Computed values

Formula & System & Functional & Remark & ε(+3/+1) − E$_{VBM}$, a-La$_2$O$_3$ [eV] \\
\hline
V_O with added F near the a-La$_2$O$_3$/a-SiO$_2$ interface & distance from interface 1 into the amorphous La$_2$O$_3$: 6.1 Å & TASK & one site in one model; includes a wider rearrangement of the stack; involves a charge at which the stack's own anions bond to each other; the same calculation in HSE06 missed its lab check & 0.72 \\